First-principles data

Formula  Case  Functional  Remark  Highest harmonic wavenumber of H [cm-1]  Bader charge of H [e]
interstitial H in amorphous In-Mg-Zn oxide (In:Mg:Zn = 3:1:2)  charge -1, with H bonded to In at 1.88 Å, In at 2.02 Å, and 2.48 Å from the nearest O  r2SCAN  a learned potential made the glass; this method's wavenumbers just missed their lab check  1382  -0.47